First-principles data

r²SCAN+rVV10 gives Ag3RuCl6 (space group #10) an energy of formation of -0.72 eV/atom.
r²SCAN+rVV10 predicts that CuInSn2SiN4 (space group #160) has an energy of formation of -0.05 eV/atom.
r2SCAN gives Be4Ge5Sb6Te (space group F-43m) an energy of formation of -0.05 eV/atom.
r2SCAN gives CuIn3Si2 (space group #26) (NM calculation) an energy of formation of 0.02 eV/atom.
r²SCAN+rVV10 predicts that Cd8Te7Se (space group F-43m) has an energy of formation of -0.54 eV/atom.
r2SCAN gives MoMnAl2Ge2 (space group #5) an energy of formation of -0.17 eV/atom.
r2SCAN predicts that LaCoC2 (space group #38) has an energy of formation of -0.28 eV/atom.
r²SCAN0 predicts that alpha-quartz-type boron phosphate has an energy of formation of -2.53 eV/atom.